DFT results

Crystal  Case  Method  Remark  Result
amorphous Al₂O₃ surface with an OH density of 7.2 nm⁻²  reaction Mo(MeCp)(CO)2(NO) → Mo(MeCp)(CO)(NO)* + CO (Mo(MeCp)(CO)2(NO) = dicarbonyl(methylcyclopentadienyl)(nitrosyl)molybdenum) at a full inhibitor layer of aniline (bound by aniline + OH* → C6H6N* + H2O; 4.5 per nm²), less one molecule per cell,, 10 Pa gas pressure, 1.11 nm² cell  transition-state theory on ωB97M-V//r2SCAN+rVV10  not checked against measurements; a higher saddle may lie on the way; from a constrained structure, not a true saddle; one patch of a glass that a learned potential made; the constraint may raise the top; the slab has a lower form; the true top may be higher; with estimated vibrations  log10 of the net rate per site in s⁻¹ at 150 °C, ignoring competing reactions -31.5; log10 of the net rate per site in s⁻¹ at 250 °C, ignoring competing reactions -26.0; log10 of the net rate per site in s⁻¹ at 350 °C, ignoring competing reactions -22.3
bare tungsten(110)  reaction HfCl4 → HfCl3* + Cl* at a full inhibitor layer of (dimethylamino)dimethyl(octyl)silane (bound by SiMe2(nOct)(NMe2) → SiC11H26N* + CH3*; 1.3 per nm²), 10 Pa gas pressure, 1.48 nm² cell  transition-state theory on r2SCAN+rVV10  not checked against measurements; from a constrained structure, not a true saddle; the product can fall back, so it assumes a further step that takes 1 s; the top may be a constrained point on the way into the layer; with estimated vibrations  log10 of the net rate per site in s⁻¹ at 150 °C, ignoring competing reactions -2.2; log10 of the net rate per site in s⁻¹ at 250 °C, ignoring competing reactions -1.9; log10 of the net rate per site in s⁻¹ at 350 °C, ignoring competing reactions -2.3
bare molybdenum(110)  reaction [C5H7O2]* + Mo(PhEt)2 → [C5H7O2]Mo(PhEt)* + PhEt (Mo(PhEt)2 = bis(ethylbenzene)molybdenum) at a full inhibitor layer of acetylacetone (enol) (bound by Hacac → C5H7O2* + ½ H2; 3.3 per nm²), 10 Pa gas pressure, 1.54 nm² cell  transition-state theory on rev-vdW-DF2//r2SCAN+rVV10  not checked against measurements; from a constrained structure, not a true saddle; the true top may be higher; with estimated vibrations  log10 of the net rate per site in s⁻¹ at 150 °C, ignoring competing reactions -18.3; log10 of the net rate per site in s⁻¹ at 250 °C, ignoring competing reactions -14.5; log10 of the net rate per site in s⁻¹ at 350 °C, ignoring competing reactions -12.0
amorphous Si3N4 with 4.3 NH2 and 4.3 NH per nm²  reaction NH2* + BuSH → SBu* + NH3 (BuSH = butanethiol), 1.16 nm² cell, gas at 10 Pa  transition-state theory on r2SCAN+rVV10  this method missed its lab check on sticking probabilities; its edge-sharing tetrahedra may be unusually reactive; one patch of a glass that a learned potential made; the slab has a lower form  log10 of the net rate per site in s⁻¹ at 150 °C, ignoring competing reactions -6.6; log10 of the net rate per site in s⁻¹ at 250 °C, ignoring competing reactions -5.7; log10 of the net rate per site in s⁻¹ at 350 °C, ignoring competing reactions -5.0; log10 of the net rate per site in s⁻¹ at 450 °C, ignoring competing reactions -4.5
bare TiN(100)  reaction Mo(cht)(CO)3 → Mo(cht)(CO)2* + CO* (Mo(cht)(CO)3 = tricarbonyl(cycloheptatriene)molybdenum) at a full inhibitor layer of butylphosphonic acid (bound by BuPO3H2 → PC4H10O3* + ½ H2; 5.6 per nm²), 1.78 nm² cell, gas at 10 Pa  transition-state theory on rev-vdW-DF2//r2SCAN+rVV10  not checked against measurements; a surface atom is drawn up, over an unknown barrier; from a constrained structure, not a true saddle; its electronic state is in doubt; the final products' energy is unknown; with estimated vibrations  log10 of the net rate per site in s⁻¹ at 150 °C, ignoring competing reactions -110.8; log10 of the net rate per site in s⁻¹ at 250 °C, ignoring competing reactions -90.3; log10 of the net rate per site in s⁻¹ at 350 °C, ignoring competing reactions -76.3
bare platinum(111)  reaction Hf(NMe2)4 → C8H23HfN4* + H* (by C-H scission; Hf(NMe2)4 = tetrakis(dimethylamido)hafnium) at a full inhibitor layer of acetylacetone (enol) (bound by Hacac → C5H7O2* + ½ H2; 2.4 per nm²), less one molecule per cell,, 10 Pa gas pressure, 1.67 nm² cell  transition-state theory on r2SCAN+rVV10  not checked against measurements; assumes that the H is carried off; with estimated vibrations  log10 of the net rate per site in s⁻¹ at 150 °C, ignoring competing reactions 4.1; log10 of the net rate per site in s⁻¹ at 250 °C, ignoring competing reactions 3.2; log10 of the net rate per site in s⁻¹ at 350 °C, ignoring competing reactions 1.8
amorphous SiO₂ surface with an OH density of 4.1 nm⁻²  reaction [C4H12NSi]* + Mo(PhEt)2 → [C4H12NSi]Mo(PhEt)* + PhEt (Mo(PhEt)2 = bis(ethylbenzene)molybdenum) at a full inhibitor layer of bis(dimethylamino)dimethylsilane (bound by SiMe2(NMe2)2 + H* → SiC4H12N* + C2H7N; 2.1 per nm²), less one molecule per cell,, 10 Pa gas pressure, 1.45 nm² cell  transition-state theory on HSE06-D3(BJ)//r2SCAN+rVV10  not checked against measurements; a lower path may exist; from a constrained structure, not a true saddle; one patch of a glass that a learned potential made; the reference layer relaxed to a lower form; the slab has a lower form; with estimated vibrations  log10 of the net rate per site in s⁻¹ at 150 °C, ignoring competing reactions -24.0; log10 of the net rate per site in s⁻¹ at 250 °C, ignoring competing reactions -19.7; log10 of the net rate per site in s⁻¹ at 350 °C, ignoring competing reactions -16.8
bare Ru(0001)  reaction [C3H8N]* + HfCp(NMe2)3 → NMe2* + [C3H8N]Hf(C5H5)(NMe2)2* (HfCp(NMe2)3 = (cyclopentadienyl)tris(dimethylamido)hafnium) at a full inhibitor layer of trimethylamine (bound by NMe3 → C3H8N* + ½ H2; 3.2 per nm²), less one molecule per cell,, 1.57 nm² cell, gas at 10 Pa  transition-state theory on r2SCAN+rVV10  not checked against measurements; a product has no bond to the surface, and might desorb; an unconfirmed saddle; the product can fall back, so it assumes a further step that takes 1 s; with estimated vibrations  log10 of the net rate per site in s⁻¹ at 150 °C, ignoring competing reactions -17.2; log10 of the net rate per site in s⁻¹ at 250 °C, ignoring competing reactions -17.9; log10 of the net rate per site in s⁻¹ at 350 °C, ignoring competing reactions -18.2
amorphous HfO₂ surface with an OH density of 6.7 nm⁻²  reaction O-H* + HfI4 → O-HfI3* + HI at a full inhibitor layer of ethanol (bound by EtOH + OH* → C2H5O* + H2O; 5.9 per nm²), less one molecule per cell,, 10 Pa gas pressure, 1.19 nm² cell  transition-state theory on optB88-vdW//r2SCAN+rVV10  not checked against measurements; a lower path may exist; an unconfirmed saddle; one patch of a glass that a learned potential made; with estimated vibrations  log10 of the net rate per site in s⁻¹ at 150 °C, ignoring competing reactions -8.0; log10 of the net rate per site in s⁻¹ at 250 °C, ignoring competing reactions -6.8; log10 of the net rate per site in s⁻¹ at 350 °C, ignoring competing reactions -6.1
amorphous MoO3 with 4.1 OH per nm² (a model of molybdenum's native oxide)  reaction Hf(OtBu)4 → HfC16H36O4(H)* (in which the surface's O-H bond parts, with what it took from the surface in brackets; Hf(OtBu)4 = tetrakis(tert-butoxo)hafnium), 1.46 nm² cell, gas at 10 Pa  transition-state theory on r2SCAN+rVV10  this method missed its lab check on sticking probabilities; no saddle was found; one patch of a glass that a learned potential made; the product can fall back, so it assumes a further step that takes 1 s  log10 of the net rate per site in s⁻¹ at 150 °C, ignoring competing reactions 4.1; log10 of the net rate per site in s⁻¹ at 250 °C, ignoring competing reactions 3.4; log10 of the net rate per site in s⁻¹ at 350 °C, ignoring competing reactions 0.2; log10 of the net rate per site in s⁻¹ at 450 °C, ignoring competing reactions -2.3
bare copper(111)  reaction RuO4 → RuO3* + O* at a full inhibitor layer of butylphosphonic acid (bound by BuPO3H2 → PC4H10O3* + ½ H2; 5.4 per nm²), 10 Pa gas pressure, 1.48 nm² cell  transition-state theory on rev-vdW-DF2//r2SCAN+rVV10  not checked against measurements; a higher saddle may lie on the way; from a constrained structure, not a true saddle; the adsorbed precursor is ionized, so this holds only at about one per cell; the inhibitors move aside, over an unknown barrier; the product can fall back, so it assumes a further step that takes 1 s; with estimated vibrations  log10 of the net rate per site in s⁻¹ at 150 °C, ignoring competing reactions -31.9; log10 of the net rate per site in s⁻¹ at 250 °C, ignoring competing reactions -28.1; log10 of the net rate per site in s⁻¹ at 350 °C, ignoring competing reactions -25.6
amorphous Ta₂O₅ surface with an OH density of 4.7 nm⁻²  reaction O-H* + HfCl4 → O-HfCl3* + HCl at a full inhibitor layer of aniline (bound by aniline + OH* → C6H6N* + H2O; 3.9 per nm²), less one molecule per cell,, 10 Pa gas pressure, 1.27 nm² cell  transition-state theory on r2SCAN+rVV10  not checked against measurements; one patch of a glass that a learned potential made; the slab has a lower form; with estimated vibrations  log10 of the net rate per site in s⁻¹ at 150 °C, ignoring competing reactions 2.5; log10 of the net rate per site in s⁻¹ at 250 °C, ignoring competing reactions 2.1; log10 of the net rate per site in s⁻¹ at 350 °C, ignoring competing reactions 1.7
amorphous TiO2 with 4.1 OH per nm²  reaction O-H* + Hf(NMe2)4 → O-Hf(NMe2)3* + HNMe2 (Hf(NMe2)4 = tetrakis(dimethylamido)hafnium) at a full inhibitor layer of bis(dimethylamino)dimethylsilane (bound by SiMe2(NMe2)2 + H* → SiC4H12N* + C2H7N; 2.0 per nm²), less one molecule per cell,, 1.46 nm² cell, gas at 10 Pa  transition-state theory on rev-vdW-DF2//r2SCAN+rVV10  not checked against measurements; an unconfirmed saddle; one patch of a glass that a learned potential made; with estimated vibrations  log10 of the net rate per site in s⁻¹ at 150 °C, ignoring competing reactions 3.4; log10 of the net rate per site in s⁻¹ at 250 °C, ignoring competing reactions 1.8; log10 of the net rate per site in s⁻¹ at 350 °C, ignoring competing reactions 0.5